Task: estimate the PBEsol result for trigonal YScCu2Ga2 (space group P-3m1).
Answer: lowest optical phonon frequency at Γ (imaginary shown as negative) 82.34 cm-1, phonon-limited basal-plane resistivity at 300 K 25.79 micro-ohm cm, phonon-limited electrical resistivity ρc at 300 K 27.22 micro-ohm cm, EPC constant λ 0.359 and conduction-electron mean free path at 300 K 6.731 nm

Task: estimate the PBEsol result for trigonal LaAl2Si2 (space group P-3m1) (+2% (0001) biaxial strain).
Answer: lowest optical phonon frequency at Γ (imaginary shown as negative) 129.0 cm-1

Task: estimate the r²SCAN result for Ta5Pt (space group Cmmm).
Answer: lowest optical phonon frequency at Γ (imaginary shown as negative) 82.23 cm-1

Q: What does PET-OMAD-S (machine-learned potential) give for Cs2SnCl4Br2 (space group C2/m)?
A: The lowest optical phonon frequency at Γ (imaginary shown as negative) is 35.87 cm-1.

Q: What does SevenNet-0 (machine-learned potential) give for cubic Ca2AgCd (space group Fm-3m)?
A: The lowest optical phonon frequency at Γ (imaginary shown as negative) is 50.51 cm-1.

Task: estimate the MACE-MPA-0 (machine-learned potential) result for tetragonal MgZr3N4 (space group I4/mmm).
Answer: lowest optical phonon frequency at Γ (imaginary shown as negative) 143.6 cm-1

Q: What does PBEsol give for tetragonal B2AsN (space group P-4m2) (at 2 GPa)?
A: The lowest optical phonon frequency at Γ (imaginary shown as negative) is 307.6 cm-1.

Q: What does PET-MAD-S 1.6 (machine-learned potential) give for tetragonal Ba2Li (space group I4/mcm) (constrained to the Ba2Zn lattice)?
A: The lowest optical phonon frequency at Γ (imaginary shown as negative) is 21.98 cm-1.

Q: What does rVV10 give for trigonal HfPbSe3Te (space group P3m1) (+0.8% (0001) biaxial strain)?
A: The lowest optical phonon frequency at Γ (imaginary shown as negative) is 16.36 cm-1.

Task: estimate the PBEsol result for HfZrO4 (space group Pmn21) (+3% uniaxial strain along [100]).
Answer: lowest optical phonon frequency at Γ (imaginary shown as negative) 80.42 cm-1, direction-averaged optical dielectric constant 6.027 and long-wavelength refractive index n∞ averaged over polarisation directions 2.455

Q: What does PBEsol give for In2AlP2Sb (space group P3m1)?
A: The lowest optical phonon frequency at Γ (imaginary shown as negative) is 36.07 cm-1.

Q: What does HSE06 give for Sc3S2 (space group R-3m) (+4.5% shear strain between [11-20] and [0001])?
A: The lowest optical phonon frequency at Γ (imaginary shown as negative) is 127.0 cm-1.

Q: What does r²SCAN give for orthorhombic Cu2ZnSiSe2Te2 (space group Fmm2) (uniaxially strained by +2% along [001], zero transverse strain)?
A: The lowest optical phonon frequency at Γ (imaginary shown as negative) is 59.04 cm-1.

Q: What does BEEF-vdW give for tetragonal Na2BaS2 (space group I4/mmm)?
A: The lowest optical phonon frequency at Γ (imaginary shown as negative) is 24.46 cm-1.

Task: estimate the r²SCAN result for rhombohedral Be2Pb3S3Se2 (space group R-3m).
Answer: lowest optical phonon frequency at Γ (imaginary shown as negative) -219.0 cm-1

Q: What does r²SCAN give for tetragonal Ta8Al (space group I4/mmm) (-0.5% (001) biaxial strain)?
A: The lowest optical phonon frequency at Γ (imaginary shown as negative) is 70.85 cm-1.